α-quartz SiO2, vacancy-mediated sulfur diffusion on the oxygen sublattice, path: the lowest for long-range travel along one line, charge 0
functional: PBEsol
remark: a rival form or path lies close; not checked against measurements
migration volume (positive if pressure raises the barrier): -2.9 Å³
slope of the migration barrier with tensile biaxial strain in the (001) plane: 44 meV/%
slope of the migration barrier with tensile strain under uniaxial stress along [100] (minimum over orientations): -38 meV/%
slope of the migration barrier with tensile strain under uniaxial stress along [100] (maximum over orientations): 107 meV/%

amorphous InGaZnO4 of low density (5.53 g/cm³), Zn atom (bonded to 4 O; 3.37 Å from the defect) at interstitial H (charge +1; as a hydroxyl; nearest metals Zn at 2.5 Å, Zn at 2.5 Å, In at 2.8 Å, Zn at 3.4 Å and In at 3.5 Å)
functional: LAK on r2SCAN geometries
remark: such values missed their lab check; a learned potential made the glass
quadrupole coupling C_Q of ⁶⁷Zn: 46.4 MHz